Calculated properties

| Crystal | Symmetry | Case | Theory | Remark | Total magnetic moment in charge state +5 [μB] |
|---|---|---|---|---|---|
| monoclinic ZnGaInO4 | #10 | nearest-neighbor W_In–N_O pair, ordered alloy | DFT-HSE06 | N_O–W_In(+5) is lower with its parts further apart; the host may rearrange around N_O–W_In(+5); N_O–W_In(+5) may not be converged | 1 |